Computed values

HSE06 hybrid DFT predicts that La2Au4Zn2GaSn in C222 has an E_form of -0.64 eV/atom.
DFT (PBEsol) gives MgPd2Ag in Fm-3m an E_form of -0.42 eV/atom.